Calculated properties

At the HSE06 level, Cd₅B₃O₉F (Cm) shows a calculated largest gap near EF of 3.386 eV and a calculated electronic gap between occupied and empty levels of 3.386 eV.